According to HSE06, Fr6H2BrF3 (Cm) has an E_f of -1.62 eV per atom.
At the GGA-PBEsol level, Bi1 Fe1 Sb1 Sc3 Ti3 (P-6) shows an E_f of -0.48 eV per atom.
According to r²SCAN, In1 Pd4 Sb3 (Imm2) has an E_f of -0.48 eV per atom.
According to GGA-PBEsol, Zr4InGe (P4/mcc) has an E_f of -0.50 eV per atom.
At the MACE-MPA-0 (machine-learned potential) level, As5 Bi1 Sb2 Se4 Te8 (Pm) (remark: doubtful: it includes the strain energy of another functional's geometry) shows an E_f of -0.07 eV per atom.
At the LDA level, Au2 Ba1 Cd1 Mg1 (C2) (remark: doubtful: it includes the strain energy of another functional's geometry) shows an E_f of -0.53 eV per atom.
According to GGA-PBEsol, Zr6GaBi2 (P-62m) has an E_f of -0.50 eV per atom.
According to SCAN, Sr4CaBi2O2 (P4/mmm) has an E_f of -1.94 eV per atom.
According to PET-OMAD-S (machine-learned potential), Sc2Ir6B (Fm-3m) has an E_f of -0.74 eV per atom.
At the r2SCAN-L level, Fe2 Ge2 Th1 (I4/mmm) (remark: doubtful: it includes the strain energy of another functional's geometry) shows an E_f of -0.41 eV per atom.
According to HSE06, MoPtNi2 (I-4m2) (remark: doubtful: it includes the strain energy of another functional's geometry) has an E_f of -0.10 eV per atom.
According to rMS-RPBEl, In3 S4 (Fd-3m) has an E_f of -0.40 eV per atom.
According to rVV10, Hf2 Te6 Ti1 (C2/m) has an E_f of -0.70 eV per atom.
According to GAM, Al1 Hf2 Ni4 Zn1 (P-3m1) (remark: doubtful: it includes the strain energy of another functional's geometry) has an E_f of -0.34 eV per atom.
At the r2SCAN+rVV10 level, Bi3SbGa2Te9 (Cm) shows an E_f of -0.21 eV per atom.
According to PBEsol+D3(BJ), ordered InSe0.5S0.5 (P63mc) (remark: doubtful: it includes the strain energy of another functional's geometry) has an E_f of -0.50 eV per atom.